DFT results

Compound  Symmetry  Case  Theory  Remark  Result
CdZn4S3Te2  R3m  (11-20) surface, 8.3 Å film  LDA  -  calculated energy gap 1.54 eV
skippenite (Bi2Se2Te)  R-3m  sheet, 3 layers  PBE  -  ionization potential (IP) 5.46 eV
Ti2CN  R-3m  (10-10) surface, 3.5 Å film  PBEsol  -  surface energy σ 3.00 J m⁻²
SiGe  Pmma  (100) surface, 9.8 Å film, hydrogen-capped  r²SCAN  -  calculated smallest direct gap 1.361 eV
ordered W0.5Mo0.5O3  Pmc21, #26  -  LAK  -  average electron effective mass 0.83 m_0
(100) NaGeNO surface  Pca21, #29  thickness t = 14.0 Å  MACE-MPA-0+D3(BJ) (machine-learned potential)  -  surface energy σ 1.22 J m⁻²
ordered PbSn2S1.5Se1.5  Pm, #6  -  PBE  -  calculated largest E_g near the Fermi energy 0.945 eV; calculated energy gap between occupied and unoccupied states 0.945 eV
ordered CuCl0.5Br0.5  Pmc21, #26  -  PBEsol  -  E_form -0.37 eV atom⁻¹
Ti2ZrHf3N6  C2/m, #12  -  PBEsol  -  calculated energy gap 0.00 eV
Zn3Cd2MgO6  P3m1, #156  Ag substituting for Cd (Ag_Cd) (site 2 of 2), 1 of 6 replaced  PBE  -  cell parameter a 3.369 Å; unit-cell parameter c 16.77 Å; mean distance between the dopant and its 4 nearest neighbours 2.233 Å; change in average atomic volume -0.584 %
(010) TiWHf2C4 surface  C2/m, #12  thickness t = 6.4 Å  PBE  -  work function φ 3.68 eV
RuNi  R-3m  (11-20) surface, 6.5 Å film  r²SCAN  -  work function φ 4.62 eV
ZrGeSi4O12  C222, #21  -  PBEsol  -  E_form -2.68 eV atom⁻¹
(11-20) ordered SnS0.5Te0.5 surface  R-3m, #166  thickness t = 6.4 Å  PET-OMat-S (machine-learned potential)  -  surface energy σ 0.40 J m⁻²
(11-20) ordered Cd0.5Zn0.5Se surface  P3m1, #156  thickness t = 8.3 Å  HSE06@PBE  -  ionization potential (IP) 6.44 eV
MoSeTe  -  sheet  rSCAN  doubtful  electron affinity (EA) 4.28 eV